Within r2SCAN meta-GGA, Ni_i in amorphous La2Hf2O7 (charge +2, mean over cells' lowest sites) (remark: this method missed its lab check; a learned potential made the glass) is found to have a shortest Ni–X distance (X = any atom) of 1.92 Å.
Interstitial Ni at the threading edge (a-type) dislocation in GaN in P63mc (Burgers vector 1/3⟨11-20⟩, line along [0001], glide plane (1-100), core structure: 8 ring, one defect per 10.4 Å of line) was studied in r2SCAN meta-GGA (remark: an electronic state is unsure), where its nearest-neighbour distance of Ni in the bulk, charge state +1 equals 1.84 Å, its q_Löwdin(Ni), bulk, defect charge +1 equals 0.88 e and its m_Hirshfeld(Ni) in the bulk, q = +1 equals 0.73 μ_B.